DFT results

At the r2SCAN on r2SCAN+rVV10 geometries level, a C atom (in C4H14HfN3; bonded to 3 H and N; one of 4 alike) of the adsorbed product of the step O-Hf(C5H5)(NMe2)2* + NH3 → O-Hf(NH2)(NMe2)2* + CpH (earlier: HfCp(NMe2)3 binds at O-H and loses NMe2 as HNMe2) on α-cristobalite SiO<sub>2</sub> (101) with silanol number α<sub>OH</sub> = 4.9 nm⁻² (single silanols) (at a coverage of 0.61/nm²) (remark: the product may have lower forms) shows a Q<sub>Bader</sub> of C (ground state) of 0.37 e, a Bader charge of C with the core hole (hole charge included) of -0.73 e, a screening electrons gained by the adsorbate with the core hole (Bader count, which overstates charge transfer) of 0.09 and a max–min spread in initial-state C 1s chemical shifts among like atoms of 0.26 eV.